DFT results

| compound | space group | theory | remark | mixing enthalpy with respect to Cm Bi4As2Se3S and Cm Bi4P2Se3S [meV atom⁻¹] |
|---|---|---|---|---|
| Bi4AsPSe3S | Cm, #8 | DFT (LDA) | doubtful: it includes the strain energy of another functional's geometry | 3.200 |